- RhAuCu<sub>14</sub> [Amm2]: SG4 density of states within about 0.4 eV of the Fermi level 0.395 states/eV per atom
- ScFe2Pt9 [P4/mmm], Co substituting for Pt (site 4 of 4), 11.1% Co: HSE12 (remark: not the ground state) density of states within about 0.4 eV of the Fermi level 0.230 states/eV per atom, spin polarisation near the Fermi level -17.00 %, net spin moment of the cell 12.73 μB, largest spin moment on one atom 3.952 μB